- m-hafnium dioxide, Mo incorporated on the Hf sublattice, charge +2, atom: Hf with 7 O at 2.03 to 2.22 Å, 4.0 Å from the defect: r²SCAN ΔSCF (remark: such values missed their lab check, which had only other elements; the frozen core may make Hf's shifts 10 to 20% too large) Hf 4f core-level binding energy shift from the defect-free crystal 0.56 eV, initial-state term of ΔEB(Hf 4f) (defective minus perfect crystal) 0.58 eV, final-state term of the Hf 4f CLS (referenced to the defect-free bulk) -0.02 eV
- a-HfO2/a-InGa3Zn2O8 stack, Hf atom (bonded to 6 O at 2.01 to 2.50 Å; 5.6 Å into the amorphous HfO2 from the interface) in a stack: r²SCAN ΔSCF on HSE06 geometries (remark: atoms' shifts narrowly missed their lab check; one small model of the interface; the frozen core made Hf's shifts 21% too large in test molecules) hafnium 4f binding energy minus its average over the interior of the amorphous HfO2 layer -0.08 eV